| Formula | System | Method | Remark | Initial-state ΔBE(Ga 1s) vs. the Ga mean in the defect-free film [eV] | Initial-state Ga 1s core-level binding energy shift relative to the same atom in the defect-free structure [eV] |
|---|---|---|---|---|---|
| a-GaZnO (Ga:Zn = 2:1) | Ga atom (bonded to 4 O; 3.82 Å from the defect) at an O vacancy (charge +2; the missing O was bonded to 3 Ga; nearest metals Ga at 1.7 Å, Ga at 1.9 Å, Ga at 2.5 Å, Ga at 3.3 Å and Zn at 3.3 Å) | r2SCAN | not checked against measurements; a learned potential made the glass; includes a lasting rearrangement of the glass; without the cell's charged background, about 0.2 eV higher per unit of positive charge; with the core hole its sign may differ | -0.20 | 0.02 |
| amorphous mixed oxide of indium, gallium and zinc in the atomic proportions 1:4:1 | Ga atom (bonded to 4 O; 3.00 Å from the defect) at an O vacancy (charge 0; the missing O was bonded to 2 Ga and 1 Zn; nearest metals Ga at 1.5 Å, Ga at 1.6 Å, Zn at 2.7 Å, Ga at 3.0 Å and Ga at 3.5 Å) | r2SCAN | not checked against measurements; a learned potential made the glass; with the core hole its sign may differ | -0.24 | -0.04 |